DFT results

Within HSE03, SiGe (P3m1) is found to have a theoretical energy band gap of 1.04 eV. As measured, Si0.5Ge0.5 (alloy, amorphous) has an optical gap of 1.43 eV (film, hydrogenated a-Si,Ge:H, about 50 at.% Ge, magnetron sputtered, Tauc plot).